Calculated properties

Calculations on TlScF4 (C2/c) with r2SCAN yield an effective mass of electrons of 1.10 m₀.